an O vacancy near the interface of amorphous HfO2 on monolayer WS2, 3.0 Å into the amorphous HfO2 from interface 2, at a site bonded to 4 Hf | HSE06+D3(BJ) (remark: one site in one model; one charge is only metastable; a nearby site is lower; a lower state of another sort isn't counted; a lower structure may be missing; this method missed its lab check; includes rebonding) | optical charge transition level from +1 to +2 with respect to the VBM of single-layer WS2, positive upward: 0.71 eV | reorganization energy in the final charge state, q = +1 → +2: 1.52 eV | configuration-coordinate difference ΔQ between the +2 and +1 charge states: 10.3 amu^½ Å